DFT results

[r2SCAN+rVV10] one adsorbed Ru atom on a (110)-oriented Mo substrate compressed by 1.5% along both in-plane directions (remark: not checked against measurements): ΔE_hop, easy direction = 0.740 eV